| compound | space group | method | result |
|---|---|---|---|
| ordered TlI₀.₇₅Br₀.₂₅ | P2/c, #13 | r²SCAN+rVV10 | dNN(Tl–Br) 3.32 angstrom; dNN(Tl–I) 3.42 angstrom |
| MgZr₆Bi | Amm2, #38 | DFT-r2SCAN | dNN(Mg–Zr) 3.13 angstrom; first-neighbor distance r(Zr–Zr) 3.14 angstrom; dNN(Zr–Bi) 3.17 angstrom |